Computed values

HSE gives magnesium-vacancy-assisted migration of magnesium-site gallium in MgO (path: the lowest for long-range travel, charge -1) (remark: a rival form or path lies close; not checked against measurements) a ΔP_min, lowest principal value of the transition-state elastic dipole tensor less the orientational average of the ground-state one (P > 0 for expansion) of -2.2 eV, a middle eigenvalue of ΔP = P_saddle − ⟨P_ground state⟩, with ⟨ ⟩ the average over orientations (positive for lattice expansion) of 0.7 eV and a largest eigenvalue of ΔPij = Pij(saddle) − ⟨Pij(ground state)⟩ averaged over orientations (positive for lattice expansion) of 14.4 eV.
HSE predicts that Ru migration by the interstitial mechanism in monoclinic HfO2 [P21/c] (path: the lowest for long-range travel within one plane, charge +1) (remark: the supercell may bias an open shell's anisotropy; not checked against measurements) has a ΔP_min, lowest principal value of the transition-state elastic dipole tensor less the orientational average of the ground-state one (P > 0 for expansion) of -4.3 eV, a middle eigenvalue of ΔP = P_saddle − ⟨P_ground state⟩, with ⟨ ⟩ the average over orientations (positive for lattice expansion) of 13.3 eV and a largest eigenvalue of ΔPij = Pij(saddle) − ⟨Pij(ground state)⟩ averaged over orientations (positive for lattice expansion) of 27.8 eV.
r²SCAN gives titanium-vacancy-assisted migration of titanium-site gold in hexagonal close-packed Ti (path: the lowest for long-range travel within one plane) (remark: a rival form or path lies close; the same calculation in PBEsol missed its lab check) a ΔP_min, lowest principal value of the transition-state elastic dipole tensor less the orientational average of the ground-state one (P > 0 for expansion) of -3.7 eV, a middle eigenvalue of ΔP = P_saddle − ⟨P_ground state⟩, with ⟨ ⟩ the average over orientations (positive for lattice expansion) of -2.9 eV and a largest eigenvalue of ΔPij = Pij(saddle) − ⟨Pij(ground state)⟩ averaged over orientations (positive for lattice expansion) of 7.6 eV.
r²SCAN predicts that Ta migration by the vacancy mechanism in Al [Fm-3m] (path: the lowest for long-range travel, on Al's site, paired with a vacancy of Al) (remark: the same calculation in PBEsol missed its lab check) has a ΔP_min, lowest principal value of the transition-state elastic dipole tensor less the orientational average of the ground-state one (P > 0 for expansion) of -5.2 eV, a middle eigenvalue of ΔP = P_saddle − ⟨P_ground state⟩, with ⟨ ⟩ the average over orientations (positive for lattice expansion) of -2.2 eV and a largest eigenvalue of ΔPij = Pij(saddle) − ⟨Pij(ground state)⟩ averaged over orientations (positive for lattice expansion) of 6.8 eV.
HSE predicts that oxygen-vacancy-assisted migration of oxygen-site chlorine in cassiterite (SnO2) (path: the lowest for long-range travel, charge +3) (remark: a rival form or path lies close; not checked against measurements) has a ΔP_min, lowest principal value of the transition-state elastic dipole tensor less the orientational average of the ground-state one (P > 0 for expansion) of -17.9 eV, a middle eigenvalue of ΔP = P_saddle − ⟨P_ground state⟩, with ⟨ ⟩ the average over orientations (positive for lattice expansion) of 4.5 eV and a largest eigenvalue of ΔPij = Pij(saddle) − ⟨Pij(ground state)⟩ averaged over orientations (positive for lattice expansion) of 17.8 eV.
GGA-PBEsol predicts that gallium interstitial migration in corundum (Al2O3) (path: the lowest for long-range travel, charge +1) (remark: a rival form or path lies close; not checked against measurements) has a ΔP_min, lowest principal value of the transition-state elastic dipole tensor less the orientational average of the ground-state one (P > 0 for expansion) of -5.0 eV, a middle eigenvalue of ΔP = P_saddle − ⟨P_ground state⟩, with ⟨ ⟩ the average over orientations (positive for lattice expansion) of 2.3 eV and a largest eigenvalue of ΔPij = Pij(saddle) − ⟨Pij(ground state)⟩ averaged over orientations (positive for lattice expansion) of 7.2 eV.
GGA-PBEsol predicts that Co migration by the vacancy mechanism in Au [Fm-3m] (path: the lowest for long-range travel, on Au's site, paired with a vacancy of Au) (remark: a rival form or path lies close; this method missed its lab check) has a ΔP_min, lowest principal value of the transition-state elastic dipole tensor less the orientational average of the ground-state one (P > 0 for expansion) of 1.9 eV, a middle eigenvalue of ΔP = P_saddle − ⟨P_ground state⟩, with ⟨ ⟩ the average over orientations (positive for lattice expansion) of 3.3 eV and a largest eigenvalue of ΔPij = Pij(saddle) − ⟨Pij(ground state)⟩ averaged over orientations (positive for lattice expansion) of 7.4 eV.
RPBE gives ruthenium-vacancy-assisted migration of ruthenium-site niobium in Ru (path: the lowest for long-range travel) (remark: a rival form or path lies close; the same calculation in PBEsol missed its lab check) a ΔP_min, lowest principal value of the transition-state elastic dipole tensor less the orientational average of the ground-state one (P > 0 for expansion) of 0.7 eV, a middle eigenvalue of ΔP = P_saddle − ⟨P_ground state⟩, with ⟨ ⟩ the average over orientations (positive for lattice expansion) of 6.2 eV and a largest eigenvalue of ΔPij = Pij(saddle) − ⟨Pij(ground state)⟩ averaged over orientations (positive for lattice expansion) of 10.1 eV.
GGA-PBEsol predicts that carbon-vacancy-assisted migration of carbon-site boron in diamond (C) (path: the lowest for long-range travel, charge -2) (remark: the pair may not be bound; the same calculation in r2SCAN missed its lab check) has a ΔP_min, lowest principal value of the transition-state elastic dipole tensor less the orientational average of the ground-state one (P > 0 for expansion) of -26.6 eV, a middle eigenvalue of ΔP = P_saddle − ⟨P_ground state⟩, with ⟨ ⟩ the average over orientations (positive for lattice expansion) of 7.3 eV and a largest eigenvalue of ΔPij = Pij(saddle) − ⟨Pij(ground state)⟩ averaged over orientations (positive for lattice expansion) of 14.6 eV.
HSE gives N migration by the vacancy mechanism in rutile GeO2 [P42/mnm] (path: the lowest for long-range travel, on O's site, paired with a vacancy of O, charge +1) (remark: a rival form or path lies close; not checked against measurements) a ΔP_min, lowest principal value of the transition-state elastic dipole tensor less the orientational average of the ground-state one (P > 0 for expansion) of -10.3 eV, a middle eigenvalue of ΔP = P_saddle − ⟨P_ground state⟩, with ⟨ ⟩ the average over orientations (positive for lattice expansion) of 3.4 eV and a largest eigenvalue of ΔPij = Pij(saddle) − ⟨Pij(ground state)⟩ averaged over orientations (positive for lattice expansion) of 10.2 eV.
GGA-PBEsol gives platinum interstitial migration in monoclinic HfZrO4 [Pc, monoclinic] (an ordered alloy, path: the lowest for long-range travel along one line, charge 0) (remark: a rival form or path lies close; not checked against measurements) a ΔP_min, lowest principal value of the transition-state elastic dipole tensor less the orientational average of the ground-state one (P > 0 for expansion) of -12.3 eV, a middle eigenvalue of ΔP = P_saddle − ⟨P_ground state⟩, with ⟨ ⟩ the average over orientations (positive for lattice expansion) of -1.0 eV and a largest eigenvalue of ΔPij = Pij(saddle) − ⟨Pij(ground state)⟩ averaged over orientations (positive for lattice expansion) of 13.4 eV.
GGA-PBEsol predicts that B migration by the interstitial mechanism in Ni [Fm-3m] (path: the lowest for long-range travel) (remark: the same calculation in RPBE missed its lab check) has a ΔP_min, lowest principal value of the transition-state elastic dipole tensor less the orientational average of the ground-state one (P > 0 for expansion) of -8.1 eV, a middle eigenvalue of ΔP = P_saddle − ⟨P_ground state⟩, with ⟨ ⟩ the average over orientations (positive for lattice expansion) of -1.7 eV and a largest eigenvalue of ΔPij = Pij(saddle) − ⟨Pij(ground state)⟩ averaged over orientations (positive for lattice expansion) of 17.7 eV.
HSE predicts that aluminum-vacancy-assisted migration of aluminum-site scandium in AlN (path: the lowest for long-range travel within one plane, charge -3) (remark: a rival form or path lies close; not checked against measurements) has a ΔP_min, lowest principal value of the transition-state elastic dipole tensor less the orientational average of the ground-state one (P > 0 for expansion) of -14.8 eV, a middle eigenvalue of ΔP = P_saddle − ⟨P_ground state⟩, with ⟨ ⟩ the average over orientations (positive for lattice expansion) of 0.6 eV and a largest eigenvalue of ΔPij = Pij(saddle) − ⟨Pij(ground state)⟩ averaged over orientations (positive for lattice expansion) of 9.2 eV.
GGA-PBEsol predicts that tin interstitial migration in A-type La2O3 (path: the lowest for long-range travel within one plane, charge +4) (remark: a rival form or path lies close; not checked against measurements) has a ΔP_min, lowest principal value of the transition-state elastic dipole tensor less the orientational average of the ground-state one (P > 0 for expansion) of 1.2 eV, a middle eigenvalue of ΔP = P_saddle − ⟨P_ground state⟩, with ⟨ ⟩ the average over orientations (positive for lattice expansion) of 6.2 eV and a largest eigenvalue of ΔPij = Pij(saddle) − ⟨Pij(ground state)⟩ averaged over orientations (positive for lattice expansion) of 11.8 eV.
GGA-PBEsol predicts that Zr migration by the vacancy mechanism in Ag [Fm-3m] (path: the lowest for long-range travel, on Ag's site, paired with a vacancy of Ag) (remark: a rival form or path lies close; this method missed its lab check) has a ΔP_min, lowest principal value of the transition-state elastic dipole tensor less the orientational average of the ground-state one (P > 0 for expansion) of -3.7 eV, a middle eigenvalue of ΔP = P_saddle − ⟨P_ground state⟩, with ⟨ ⟩ the average over orientations (positive for lattice expansion) of 0.1 eV and a largest eigenvalue of ΔPij = Pij(saddle) − ⟨Pij(ground state)⟩ averaged over orientations (positive for lattice expansion) of 4.9 eV.
r²SCAN predicts that molybdenum interstitial migration in Si (path: the lowest for long-range travel, charge 0) (remark: a change of spin could lower the barrier; this method missed its lab check) has a ΔP_min, lowest principal value of the transition-state elastic dipole tensor less the orientational average of the ground-state one (P > 0 for expansion) of 6.1 eV, a middle eigenvalue of ΔP = P_saddle − ⟨P_ground state⟩, with ⟨ ⟩ the average over orientations (positive for lattice expansion) of 9.4 eV and a largest eigenvalue of ΔPij = Pij(saddle) − ⟨Pij(ground state)⟩ averaged over orientations (positive for lattice expansion) of 11.8 eV.